DFT results

[RPBE//r2SCAN+rVV10] NH₂/NH-terminated β-Si₃N₄(0001) (6.0 NH₂/nm², 6.0 NH/nm²), etch step (*N)2(*NH)HfF + HF(g) + H2O(g) → (*N)2HfF2···*NH2 + H2O(g) (HF adding across the Hf-N back bond (to *NH), with H2O as the proton's relay; Hf in place of the reacting Si atom; the site also has a dative bond to *NH), supercell cross-section 1.50 nm² (remark: not checked against measurements): E_coads (both molecules before reaction, negative when bound) = -0.51 eV
[r2SCAN meta-GGA] Nb at the Σ11 (113)[1-10] symmetric tilt grain boundary in fcc Ir, substituting for Ir 2.3 Å from the boundary plane, one solute atom per 0.86 nm² (remark: this method missed its lab check): ΔE_seg (bulk Ir substitutional reference, negative = exothermic segregation) = -0.05 eV